DFT results

When a surface Ga atom (bonded to 4 O, and to O of the adsorbate; 1.9 Å below the adsorbate-free surface's top heavy atom) beside the adsorbed product of the step OH* + MeSO3H → O3SMe* + H2O on hydroxylated (010) surface of β-Ga₂O₃ with OH densities of 5.8 nm⁻² (terminal) and 5.8 nm⁻² (bridging) (surface coverage 0.73 nm⁻²) is calculated with PBEsol ΔSCF on r2SCAN+rVV10 geometries (remark: its lab check passed, but had no case like this; the product may have lower forms), the XPS chemical shift of Ga 2p3/2 from the substrate component is 0.50 eV.